First-principles data

formula	case	functional	remark	ω<sub>harm</sub> [cm^-1]
(101) surface of α-cristobalite SiO<sub>2</sub> with 4.9 Q³ silanols/nm²	band of the O-H stretch of hydrogen-bonded OH bonded to Si (one mode per cell) at the reacting site after the step Zr-O-H* + Hf(NMe2)4 → Zr-O-Hf(NMe2)3* + HNMe2 (earlier: ZrCl4 binds at O-H and loses Cl as HCl, then H2O replaces the grafted group's Cl with OH, releasing HCl (three times)), 1.6 nm² surface cell	rev-vdW-DF2	such values missed their lab check in r2SCAN+rVV10; the product may have lower forms	1905